orthorhombic Ni2 Sc3 Y1 (space group Pmc21, No. 26) was studied in DFT-r2SCAN, where its interband part of Im ε(ω) at a photon energy of 0.5 eV equals 58, its interband part of Im ε(ω) at a photon energy of 0.75 eV equals 38, its interband part of Im ε(ω) at a photon energy of 1 eV equals 27, its interband part of Im ε(ω) at a photon energy of 1.25 eV equals 24, its interband part of Im ε(ω) at a photon energy of 1.5 eV equals 22 and its interband part of Im ε(ω) at a photon energy of 2 eV equals 17.
tetragonal Ir4 La1 Si2 (space group P42/mnm, No. 136) was studied in DFT-r2SCAN, where its interband part of Im ε(ω) at a photon energy of 0.5 eV equals 20, its interband part of Im ε(ω) at a photon energy of 0.75 eV equals 18, its interband part of Im ε(ω) at a photon energy of 1 eV equals 22, its interband part of Im ε(ω) at a photon energy of 1.25 eV equals 22, its interband part of Im ε(ω) at a photon energy of 1.5 eV equals 22 and its interband part of Im ε(ω) at a photon energy of 2 eV equals 23.
orthorhombic As2 Ni8 P1 (space group Immm, No. 71) was studied in DFT-r2SCAN, where its interband part of Im ε(ω) at a photon energy of 0.5 eV equals 82, its interband part of Im ε(ω) at a photon energy of 0.75 eV equals 56, its interband part of Im ε(ω) at a photon energy of 1 eV equals 49, its interband part of Im ε(ω) at a photon energy of 1.25 eV equals 37, its interband part of Im ε(ω) at a photon energy of 1.5 eV equals 29 and its interband part of Im ε(ω) at a photon energy of 2 eV equals 18.
Y3Ru2Si4 (space group C2/m) was studied in DFT-r2SCAN, where its interband part of Im ε(ω) at a photon energy of 0.5 eV equals 40, its interband part of Im ε(ω) at a photon energy of 0.75 eV equals 40, its interband part of Im ε(ω) at a photon energy of 1 eV equals 31, its interband part of Im ε(ω) at a photon energy of 1.25 eV equals 25, its interband part of Im ε(ω) at a photon energy of 1.5 eV equals 18 and its interband part of Im ε(ω) at a photon energy of 2 eV equals 14.
orthorhombic Fe1 Ru1 V6 (space group Cmmm, No. 65) was studied in DFT-r2SCAN, where its interband part of Im ε(ω) at a photon energy of 0.5 eV equals 103, its interband part of Im ε(ω) at a photon energy of 0.75 eV equals 67, its interband part of Im ε(ω) at a photon energy of 1 eV equals 55, its interband part of Im ε(ω) at a photon energy of 1.25 eV equals 47, its interband part of Im ε(ω) at a photon energy of 1.5 eV equals 42 and its interband part of Im ε(ω) at a photon energy of 2 eV equals 32.
Within DFT-r2SCAN, tetragonal Co2 Pd1 V2 (space group P4/mbm, No. 127) is found to have an interband part of Im ε(ω) at a photon energy of 0.5 eV of 63, an interband part of Im ε(ω) at a photon energy of 0.75 eV of 66, an interband part of Im ε(ω) at a photon energy of 1 eV of 49, an interband part of Im ε(ω) at a photon energy of 1.25 eV of 38, an interband part of Im ε(ω) at a photon energy of 1.5 eV of 37 and an interband part of Im ε(ω) at a photon energy of 2 eV of 38.
Within DFT-r2SCAN, orthorhombic Ga1 La1 Zn2 (space group Amm2, No. 38) is found to have an interband part of Im ε(ω) at a photon energy of 3 eV of 14 and an interband part of Im ε(ω) at a photon energy of 5 eV of 7.2.
Within DFT-r2SCAN, orthorhombic Cr1 V2 W3 (space group Cmmm, No. 65) is found to have an interband part of Im ε(ω) at a photon energy of 0.5 eV of 49, an interband part of Im ε(ω) at a photon energy of 0.75 eV of 38, an interband part of Im ε(ω) at a photon energy of 1 eV of 35, an interband part of Im ε(ω) at a photon energy of 1.25 eV of 37, an interband part of Im ε(ω) at a photon energy of 1.5 eV of 29 and an interband part of Im ε(ω) at a photon energy of 2 eV of 25.